DFT results

r2SCAN + SOC run on Ba2HOAt (C2/m) finished: spin splitting ΔE_VB = 0.00 meV, linear-in-k valence-band spin-splitting parameter = 0.00 eV Å, SOC-induced conduction-band spin splitting = 0.00 meV, k-linear conduction-band spin-splitting coefficient = 0.00 eV Å
r2SCAN + SOC run on ReIn2H5 (I4mm, tetragonal) finished: spin splitting ΔE_VB = 36 meV, SOC-induced conduction-band spin splitting = 0.00 meV, k-linear conduction-band spin-splitting coefficient = 0.18 eV Å
r2SCAN + SOC run on La3AuSiS7 (P63, hexagonal) finished: spin splitting ΔE_VB = 9 meV, SOC-induced conduction-band spin splitting = 0.00 meV
r2SCAN + SOC run on TlAcOBr2 (P4/nmm, tetragonal) finished: spin splitting ΔE_VB = 0.00 meV, linear-in-k valence-band spin-splitting parameter = 0.00 eV Å, SOC-induced conduction-band spin splitting = 0.00 meV, k-linear conduction-band spin-splitting coefficient = 0.00 eV Å
r2SCAN + SOC run on Na2Pd(NO3)4 (P21/c, monoclinic) finished: spin splitting ΔE_VB = 0.00 meV, linear-in-k valence-band spin-splitting parameter = 0.00 eV Å, SOC-induced conduction-band spin splitting = 0.00 meV, k-linear conduction-band spin-splitting coefficient = 0.00 eV Å
r2SCAN + SOC run on KTl2BiBr6 (R3, rhombohedral) finished: spin splitting ΔE_VB = 10 meV, linear-in-k valence-band spin-splitting parameter = 0.12 eV Å, SOC-induced conduction-band spin splitting = 100 meV, k-linear conduction-band spin-splitting coefficient = 0.37 eV Å
r2SCAN + SOC run on CsK3Br4 (Cmmm, orthorhombic) finished: spin splitting ΔE_VB = 0.00 meV, linear-in-k valence-band spin-splitting parameter = 0.00 eV Å, SOC-induced conduction-band spin splitting = 0.00 meV, k-linear conduction-band spin-splitting coefficient = 0.00 eV Å
r2SCAN + SOC run on C8H32N4O16P4 (P-1, triclinic) finished: spin splitting ΔE_VB = 0.00 meV, linear-in-k valence-band spin-splitting parameter = 0.00 eV Å, SOC-induced conduction-band spin splitting = 0.00 meV, k-linear conduction-band spin-splitting coefficient = 0.00 eV Å